| compound | case | method | result |
|---|---|---|---|
| polar o-HfO2 with 6.25% of the cations replaced by Gd and 1.56% of the O sites left vacant as compensation | -2% biaxial strain relative to the polar phase's (001) plane, lowest-energy orientation for this phase, one Hf30Gd2O63 SQS cell | r2SCAN+rVV10 | mean Bader charge of Gd 2.19 e; mean Bader charge of Hf 2.73 e; mean Bader charge of O -1.37 e |
| gadolinium-doped Hf0.25Zr0.75O2, antipolar orthorhombic phase (Pbca), 12.5% of cation sites doped, 3.12% of oxygen sites vacant as compensation | 0 GPa, Zr21Hf7Gd4O62 quasirandom supercell, single configuration | r2SCAN+rVV10 | mean Bader charge of Gd 2.21 e; mean Bader charge of Zr 2.68 e; mean Bader charge of Hf 2.72 e; mean Bader charge of O -1.36 e |